Formula; Case; Method; Remark; Result
a-GaZnO (Ga:Zn = 5:1); "Ga atom (bonded to 4 O; 3.01 Å from the defect) at an O vacancy (charge 0; the missing O was bonded to 2 Ga and 1 Zn; nearest metals Ga at 1.6 Å, Ga at 1.7 Å, Zn at 2.6 Å, Ga at 3.0 Å and Ga at 3.3 Å)"; HSE06 on r2SCAN geometries; "such values missed their lab check; a learned potential made the glass"; ⁷¹Ga quadrupolar coupling constant C_Q 13.6 MHz
amorphous In-Ga-Zn oxide (In:Ga:Zn = 2:3:1); "Ga atom (bonded to 5 O; 3.69 Å from the defect) at interstitial H (charge +1; as a hydroxyl; nearest metals Zn at 2.5 Å, Ga at 2.6 Å, In at 2.6 Å, In at 2.7 Å and In at 2.7 Å)"; DFT (r2SCAN); "such values missed their lab check; a learned potential made the glass"; "⁷¹Ga quadrupolar coupling constant C_Q -14.0 MHz; asymmetry ηQ of the quadrupole coupling tensor 0.73"
amorphous Ga-Zn oxide (Ga:Zn = 1:1); Ga atom (bonded to 4 O at 1.79 to 1.92 Å), defect-free, quenched sample 6; LAK on r2SCAN geometries; "such values missed their lab check; a learned potential made the glass"; ⁷¹Ga quadrupolar coupling constant C_Q -24.9 MHz
a-InGaO (In:Ga = 1:2); "Ga atom (bonded to 4 O; to 5 O without the defect; 1.93 Å from the defect) at an O vacancy (charge +2; the missing O was bonded to 3 Ga; nearest metals Ga at 1.9 Å, Ga at 2.2 Å, Ga at 2.6 Å, In at 2.8 Å and Ga at 3.1 Å)"; DFT (r2SCAN); "such values missed their lab check; a learned potential made the glass; includes a lasting rearrangement of the glass"; "⁷¹Ga quadrupolar coupling constant C_Q -8.7 MHz; asymmetry ηQ of the quadrupole coupling tensor 0.39"